1. gaseous RhFCl, name: chlorofluororhodium: B2GP-PLYP-D3(BJ)//ωB97X-D3(BJ) (remark: the doublet is spin-contaminated, so the true gap may differ much) ΔE_elec (doublet − quartet) 0.46 eV
2. gaseous Ru(O2CH), name: (formato)ruthenium: PBE0-D3(BJ)//ωB97X-D3(BJ) (remark: the doublet is spin-contaminated, so the true gap may differ much) ΔE_elec (doublet − quartet) 0.49 eV
3. gaseous NbH3⁻, quartet, anion of: niobium trihydride: r2SCAN-D4//ωB97X-D3(BJ) (remark: the doublet is spin-contaminated, so the true gap may differ much) ΔE_elec (doublet − quartet) 0.46 eV
4. gaseous WO⁻, quartet, anion of: tungsten monoxide: PBE0-D3(BJ)//ωB97X-D3(BJ) (remark: the doublet is spin-contaminated, so the true gap may differ much) ΔE_elec (doublet − quartet) 0.30 eV